{"formula": "Zn₃Cd₂S₃Se₂(112̄0) slab", "sg": "R3m, no. 160", "case": "6.0 Å film", "xc": "revTPSS", "remark": "doubtful: it includes the strain energy of another functional's geometry", "E_surf [J m⁻²]": 0.3}
{"formula": "MoSiC₂(112̄0) slab", "sg": "P6₃mc, no. 186", "case": "6.1 Å film", "xc": "DFT (r2SCAN)", "E_surf [J m⁻²]": 1.9}
{"formula": "zinc-blende ScN", "sg": "F-43m", "case": "(110) surface, 8.6 Å film", "xc": "DFT (r2SCAN)", "E_surf [J m⁻²]": 1.7}
{"formula": "Au3In", "sg": "Pmmn", "case": "(100) surface, 9.4 Å film", "xc": "DFT (PBEsol)", "E_surf [J m⁻²]": 0.9}
{"formula": "Ti2GeSi3", "sg": "P2/c", "case": "(001) surface, 4.3 Å film", "xc": "DFT (PBEsol)", "E_surf [J m⁻²]": 1.9}
{"formula": "WP₂(100) slab", "sg": "C2/m, no. 12", "case": "7.4 Å film", "xc": "PET-MAD-S 1.6 (machine-learned potential)", "E_surf [J m⁻²]": 1.6}
{"formula": "In2S2Se", "sg": "C2", "case": "(100) surface, 19.8 Å film", "xc": "PBEsol+D3(BJ)", "remark": "doubtful: it includes the strain energy of another functional's geometry", "E_surf [J m⁻²]": 0.7}
{"formula": "Ni₃Fe₂Mn(001) slab", "sg": "P2/m, no. 10", "case": "12.2 Å film", "xc": "DFT-LDA", "remark": "doubtful: it includes the strain energy of another functional's geometry", "E_surf [J m⁻²]": 3.2}
{"formula": "GeBiTe₂(110) slab", "sg": "P2/m, no. 10", "case": "9.2 Å film", "xc": "DFT (PBE)", "remark": "doubtful: it includes the strain energy of another functional's geometry", "E_surf [J m⁻²]": 0.1}
{"formula": "AgCa(010) slab", "sg": "Cmcm, no. 63", "case": "5.7 Å film", "xc": "DFT (PBE)", "remark": "doubtful", "E_surf [J m⁻²]": 0.5}
{"formula": "BaSrHf2O6", "sg": "I-42m", "case": "(100) surface, 8.7 Å film", "xc": "DFT (PBEsol)", "E_surf [J m⁻²]": 1.3}
{"formula": "Mn₂Ta Laves phase(101̄0) slab", "case": "8.2 Å film", "xc": "PET-OMat-S (machine-learned potential)", "E_surf [J m⁻²]": 2.9}
{"formula": "SnCs₂I₆ double perovskite(111) slab", "case": "20.9 Å film", "xc": "LAK", "remark": "doubtful: it includes the strain energy of another functional's geometry", "E_surf [J m⁻²]": 0.1}
{"formula": "HfSiO₄(110) slab", "sg": "I4₁/amd, no. 141", "case": "9.3 Å film", "xc": "DFT (PBEsol)", "E_surf [J m⁻²]": 1.4}
{"formula": "CuAu-type PtNi(110) slab", "case": "5.8 Å film", "xc": "MEAM (force field)", "E_surf [J m⁻²]": 2.2}
{"formula": "TaW2", "sg": "Fmmm", "case": "(001) surface, 20.3 Å film", "xc": "DFT (r2SCAN)", "remark": "doubtful: it includes the strain energy of another functional's geometry", "E_surf [J m⁻²]": 3.5}
{"formula": "w-BN(101̄0) slab", "case": "11.0 Å film", "xc": "DFT (PBEsol)", "E_surf [J m⁻²]": 2.3}
{"formula": "FeSi-type BeAu(001) slab", "case": "11.6 Å film", "xc": "RPBE", "remark": "doubtful: it includes the strain energy of another functional's geometry", "E_surf [J m⁻²]": 1.1}
{"formula": "WC-type NbN", "sg": "P-6m2", "case": "(11-20) surface, 8.9 Å film", "xc": "DFT-LDA", "remark": "doubtful: it includes the strain energy of another functional's geometry", "E_surf [J m⁻²]": 3.3}
{"formula": "In₂SeS(100) slab", "sg": "Pmn2₁, no. 31", "case": "6.1 Å film", "xc": "DFT (PBE)", "E_surf [J m⁻²]": 0.5}
{"formula": "MnP-type NiSi(001) slab", "sg": "Pnma, no. 62", "case": "13.8 Å film", "xc": "DFT-LDA", "remark": "doubtful: it includes the strain energy of another functional's geometry", "E_surf [J m⁻²]": 2.2}
{"formula": "PtCoSi₂(010) slab", "sg": "Pmc2₁, no. 26", "case": "11.8 Å film", "xc": "DFT (r2SCAN)", "E_surf [J m⁻²]": 2.2}
{"formula": "FeB-type TiSi(100) slab", "sg": "Pnma, no. 62", "case": "16.3 Å film", "xc": "DFT (PBE)", "E_surf [J m⁻²]": 2.3}
{"formula": "HfO2", "sg": "Pca21", "case": "(100) surface, 5.2 Å film", "xc": "AM05", "remark": "doubtful: it includes the strain energy of another functional's geometry", "E_surf [J m⁻²]": 1.4}
{"formula": "RuVO4", "sg": "P21/c", "case": "(010) surface, 7.2 Å film", "xc": "PET-OMat-S (machine-learned potential)", "E_surf [J m⁻²]": 1.3}
{"formula": "GaIn₂P₃(100) slab", "sg": "Imm2, no. 44", "case": "6.1 Å film", "xc": "DFT (PBEsol)", "E_surf [J m⁻²]": 0.8}
{"formula": "Pb3GeSn2", "sg": "Imm2", "case": "(010) surface, 13.9 Å film", "xc": "PBE+D3(BJ)", "remark": "doubtful: it includes the strain energy of another functional's geometry", "E_surf [J m⁻²]": 0.6}
{"formula": "AlIn₄N₂Sb₃(112̄0) slab", "sg": "R3m, no. 160", "case": "6.2 Å film", "xc": "DFT (PBE)", "E_surf [J m⁻²]": 0.3}
{"formula": "LiBSe₂(112̄0) slab", "sg": "P3m1, no. 156", "case": "7.0 Å film", "xc": "PBE+D3(BJ)", "remark": "doubtful: it includes the strain energy of another functional's geometry", "E_surf [J m⁻²]": 0.0}
{"formula": "TaNO(001) slab", "sg": "C2/m, no. 12", "case": "19.2 Å film", "xc": "SevenNet-0 (machine-learned potential)", "E_surf [J m⁻²]": 1.1}
{"formula": "BaSi(001) slab", "sg": "Cmcm, no. 63", "case": "8.2 Å film", "xc": "DFT (PBE)", "remark": "doubtful: it includes the strain energy of another functional's geometry", "E_surf [J m⁻²]": 0.5}
{"formula": "rock-salt TiN", "sg": "Fm-3m", "case": "(110) surface, 5.9 Å film", "xc": "DFT (PBEsol)", "E_surf [J m⁻²]": 3.1}